DFT results

- dissociative electron attachment to gas-phase BF3(py) yielding F⁻ and BF2(py), py: pyridine: PBE0-D3(BJ)//ωB97X-D3(BJ) (remark: not checked against measurements) thermodynamic threshold energy at 0 K 2.33 eV
- Hf5CuPb3 (P6_3/mcm, No. 193), cell and coordinates from the r²SCAN meta-GGA: r2SCAN+SOC + Boltzmann transport with a constant mean free path (remark: the same calculation in r2SCAN missed its lab check; may not be converged; so anisotropic that a polycrystal's value can lie far from the mean) n_H(295 K) from the magnitude of the mean Hall coefficient 13.0 ×10²² cm⁻³, ratio of Hall mobility to mean free path (in nm) at 295 K 0.227 cm2/V·s
- EtOH adsorbed on bare monoclinic HfO2(-111), coverage 0.76 per nm², intact: r2SCAN+rVV10 net charge of the adsorbed species by Bader partitioning 0.00 e, vacuum level shift upon adsorption -0.48 eV
- amorphous Si3N4, surface groups: 4.3 NH2/nm² + 4.3 NH/nm², MoCl5 adsorbed on a full inhibitor layer of acetic acid (bound by AcOH + NH2* → C2H3O2* + NH3; 4.3 per nm²), less one molecule per cell,, lateral cell area 1.16 nm², under 10 Pa of gas: transition-state theory on HSE06-D3(BJ)//r2SCAN+rVV10 (remark: not checked against measurements; one patch of a glass that a learned potential made; the slab has a lower form; with estimated vibrations) log10 θ_mol,eq (fractional, non-reactive) at 400 °C -5.5
- the reaction SiHF3* → SiF3* + H* on Si/Ti-terminated C54-TiSi2(131) (axes a < b < c): r2SCAN+rVV10//rev-vdW-DF2 (remark: the same calculation in rev-vdW-DF2 missed its lab check; no saddle, as the path falls straight to the products) barrier along the proposed path, relative to the adsorbed reactant 0.04 eV, highest energy on the proposed pathway, relative to the vapor-phase reactant -1.32 eV
- the gas-phase dissociative electron attachment e⁻ + SeH(SMe) → SeH + SMe⁻: r2SCAN-D4//ωB97X-D3(BJ) (remark: not checked against measurements) thermodynamic threshold energy at 0 K 0.61 eV
- gaseous SeHI, name: hydridoiodoselenium: ωB97X-D3(BJ) Se–H distance 1.464 Å, Se–I distance 2.484 Å, ∠H–Se–I 94 deg
- clean RuAl(110), intact adsorbed GaEt3, adsorption density 1.00 nm⁻²: r2SCAN on r2SCAN+rVV10 geometries (remark: partly dissociated, with a bond stretched by over 18%; at best metastable, as a reacted form is lower) WF after adsorption 3.97 eV
- wurtzite ZnO (P6_3mc, No. 186), Zn-site Au, 0 charge state, S = 1/2, symmetry close to Cs: r2SCAN on HSE06 geometries total gold spin population 0.41 electrons, total oxygen spin population 0.52 electrons, total zinc spin population 0.07 electrons
- the reaction Ir(C2H4)2(Cp)* + O* → Ir(cyclo[CCHCHCHCH])(C2H4)2* + OH* on Ir(211): optB88-vdW//rev-vdW-DF2 (remark: the same calculation in rev-vdW-DF2 missed its lab check) activation energy relative to the separately adsorbed reactants 1.03 eV
- a-AlN, reaction Al-N + H2 → Al-H + H-N of one molecule with one Al-N bond, at one 2.09 Å bond chosen for a low-lying TS, where the attacked Al has 4 N neighbors and the leaving N has 4 Al, at 107°, 107° and 130° to the bond: r2SCAN on r2SCAN+rVV10 geometries (remark: the same calculation in r2SCAN+rVV10 missed its lab check on reaction energies; a learned potential made the glass; other bonds change too; the search is unsure in glasses with a metal; the molecule falls apart with no barrier) overall reaction energy from the free gas molecule and guest-free glass to the product (negative if downhill) 0.10 eV
- InGaZnO4 quenched into the amorphous state at 270 K ps⁻¹, Zn atom (bonded to 4 O; 2.77 Å from the defect) at an O vacancy holding one H (charge +1; as H on metal; the missing O was bonded to 1 Ga and 3 Zn; nearest metals Ga at 1.8 Å, Zn at 2.1 Å, Zn at 2.3 Å, Zn at 2.8 Å and Zn at 2.9 Å): HSE06 on r2SCAN geometries (remark: such values missed their lab check; a learned potential made the glass) ⁶⁷Zn quadrupolar coupling constant C_Q 34.8 MHz
- C (Fd-3m, No. 227), substitutional Pd impurity, charge state +2, free-carrier scattering neglected, defect concentration 1 × 10²⁰ cm⁻³: HSE06 (partly with r2SCAN force constants) + T-matrix and Boltzmann transport (remark: the same calculation in r2SCAN missed its lab check on dopants that give free carriers; from a small supercell, whose images affect the defect strongly) κ_L at 200 K 772 W/m-K, κ_L at 400 K 535 W/m-K, κ_L at 600 K 470 W/m-K
- tetragonal P42/nmc HfO2 with Sm substituting 18.8% of the cation sites and charge-compensating vacancies on 4.69% of the O sites, fully relaxed Hf26Sm6O61 supercell, one special quasi-random structure: HSE06 on r2SCAN+rVV10 geometries (remark: not checked against measurements; the tetragonal cell is distorted, and is tetragonal only on average; nearer to cubic than to tetragonal; 4f levels left out) calculated E_g (counting any defect levels) 5.65 eV
- gas-phase dissociative ionization e⁻ + ZnEt(SH) → Zn(SH) + C2H5⁺ + 2 e⁻: B2GP-PLYP-D3(BJ)//ωB97X-D3(BJ) (remark: not checked against measurements) thermodynamic threshold energy at 0 K 10.90 eV
- gas-phase dissociative ionization e⁻ + Sn(acac) → Sn + acac⁺ (rearranged) + 2 e⁻, acac: acetylacetonato: ωB97M-V//ωB97X-D3(BJ) (remark: not checked against measurements; an atom's spin-orbit lowering may be too small) thermodynamic threshold energy at 0 K 11.83 eV